DFT results

When (benzene)(1,3-cyclohexadiene)ruthenium adsorbed on a full inhibitor layer of bis(dimethylamino)dimethylsilane (bound by SiMe2(NMe2)2 + H* → SiC4H12N* + C2H7N; 2.1 per nm²), less one molecule per cell, on amorphous SiO2 with 4.1 OH/nm² (cell footprint 1.45 nm²) is calculated with HSE06-D3(BJ)//r2SCAN+rVV10 (remark: not checked against measurements; one patch of a glass that a learned potential made; the reference layer relaxed to a lower form; the slab has a lower form), the molecular adsorption energy (negative if bound) is -0.90 eV.
We ran rev-vdW-DF2//r2SCAN+rVV10 on iodoethane adsorbed on bare W(110) (1.13 nm² cell) (remark: this method missed its lab check on desorption) and found that its molecular adsorption energy (negative if bound) is -1.33 eV.
When bis(cyclopentadienyl)ruthenium adsorbed on a full inhibitor layer of pyridine (bound by pyridine → pyridine*; 2.5 per nm²), less one molecule per cell, on Ru (0001), bare (cell footprint 1.57 nm²) is calculated with optB88-vdW//r2SCAN+rVV10 (remark: not checked against measurements), the molecular adsorption energy (negative if bound) is -0.63 eV.